Compound	Space group	Case	Functional	Remark	Defect formation energy [eV]
CaP₄Y₂Zr	#10	neutral point defect V_Y (site 2 of 2), 32-atom cell, from the pure elements	HSE06 hybrid DFT	doubtful: it includes the strain energy of another functional's geometry	8.34